Calculated properties

- Ru(0001)-(2×2) with 0.25 ML of O in hcp sites, surface Ru atom (bonded to H and 9 Ru, and to C and Mo of the adsorbate; 1.1 Å below the adsorbate-free surface's top heavy atom) beside intact adsorbed Mo(C6H6)2, coverage 0.99 per nm²: r²SCAN ΔSCF on r²SCAN+rVV10 geometries (remark: its lab check passed, but had no case like this; partly dissociated, with a bond stretched by over 18%; at best metastable, as a reacted form is lower; a bond of the surface opens) core-level Ru 3d5/2 binding energy (from the Fermi level, calibrated to one measured line) 279.72 eV, core-level Ru 3d5/2 binding-energy shift (relative to the substrate's own line) -0.27 eV, initial-state part of the Ru 3d5/2 shift (relative to the substrate's own line) -0.22 eV, final-state (screening) part of the Ru 3d5/2 shift (relative to the substrate's own line) -0.05 eV